Calculations on Ni7Cu2 [P-31m] (8 GPa) with DFT-PBEsol yield a net magnetic moment of 0.39 μB per atom.